orthorhombic BaIn$_2$ (Imma), under biaxial strain of -1.5% in the (001) plane
functional: HSE06
lowest optical phonon frequency at Γ (imaginary shown as negative): 61.84 1/cm